Calculated properties

At the r2SCAN meta-GGA level, neutral Co on the Ti site (site 2 of 2) in AlGaCo2Mn2Ti2 (space group #115) (32-atom cell) (remark: doubtful) shows a mean outward shift of the defect site's first shell of neighbours of -0.071 Å and a largest shift of a host atom of 0.169 Å.